First-principles data

At the GGA-PBEsol level, the neutral Ga vacancy (site 2 of 3) in Ga₃Al₂N₂P₃ [Cm] (30-atom supercell, referenced to the pure elements) (remark: doubtful) shows a ΔE_f of 4.25 eV.

At the GGA-PBEsol level, the neutral Ag vacancy (site 2 of 3) in Ag₅Al [Cmmm] (36-atom supercell, Ag-rich conditions) shows a ΔE_f of 0.93 eV.

At the SevenNet-0 (machine-learned potential) level, the neutral Sn vacancy (site 2 of 6) in CdSn₆ZnO₈ [Pm] (32-atom supercell, referenced to the pure elements) (remark: doubtful: it includes the strain energy of another functional's geometry) shows a ΔE_f of 0.99 eV.

At the rev-vdW-DF2 level, a neutral B interstitial in ScPtZn [Cmcm] (36-atom cell, from the pure elements) (remark: doubtful: it includes the strain energy of another functional's geometry) shows a ΔE_f of 1.55 eV.

At the HSE level, a neutral P vacancy (3-fold site) in BaAgInP2 [C2/m] (30-atom cell, from the pure elements) (remark: doubtful: it includes the strain energy of another functional's geometry) shows a ΔE_f of 1.60 eV.

According to r²SCAN, the neutral C interstitial in Y₆Si₂PTe₃ [C2/m] (36-atom supercell, referenced to the pure elements) has a ΔE_f of 2.09 eV.

At the r²SCAN+D3(BJ)-ATM level, the neutral Cs vacancy in Cs₂AuAs [Cmcm] (32-atom supercell, referenced to the pure elements) (remark: doubtful: it includes the strain energy of another functional's geometry) shows a ΔE_f of 1.35 eV.

At the HSE level, a neutral Sn vacancy (next to 3 C and 1 Si) in Sn2Si7C [R3m] (40-atom cell, from the pure elements) (remark: doubtful: it includes the strain energy of another functional's geometry) shows a ΔE_f of 4.44 eV.

At the MACE-MPA-0 (machine-learned potential) level, the neutral Au vacancy in SrAu₃Ag₂ [P6/mmm] (36-atom supercell, referenced to the pure elements) shows a ΔE_f of 0.96 eV.

At the PBEsol+D3(BJ) level, neutral interstitial Hg in Cd₂HgZn₃S₆ [Pm] (24-atom supercell, referenced to the pure elements) (remark: doubtful: it includes the strain energy of another functional's geometry) shows a ΔE_f of 2.28 eV.

According to GGA-PBEsol, the neutral H interstitial in V₅GaB₂ [I4/mcm] (32-atom supercell, referenced to the pure elements) has a ΔE_f of -1.10 eV.

At the PET-OMat-S (machine-learned potential) level, a neutral Lu vacancy (next to 6 Se) in Lu4Se3S [Pm-3m] (32-atom cell, from the pure elements) shows a ΔE_f of -0.58 eV.

At the AM05 level, a neutral Sn-on-Pb antisite (site 1 of 2) in Pb₂CdSnS₄ [Pmm2] (32-atom supercell, referenced to the pure elements) (remark: doubtful: it includes the strain energy of another functional's geometry) shows a ΔE_f of 0.24 eV.

According to PET-OMat-S (machine-learned potential), a neutral Sb-on-Ga antisite (site 2 of 6) in InGa6As4Sb3 [P1] (28-atom cell, from the pure elements) has a ΔE_f of 1.67 eV.

At the r²SCAN level, the neutral Cu interstitial in PtNi₃O₆ [R3] (40-atom supercell, referenced to the pure elements) (remark: doubtful) shows a ΔE_f of 1.95 eV.

According to GGA-PBEsol, the neutral Si vacancy in LaZnSi [I4₁md] (30-atom supercell, referenced to the pure elements) has a ΔE_f of 2.38 eV.